Calculated properties

Within LDA, the (10-10) face of pentacopper silicide (Cu5Si) [P-62m, #189] (3.8 Å film) is found to have a density of states within about 0.2 eV of the Fermi energy of 0.344 states/eV per atom.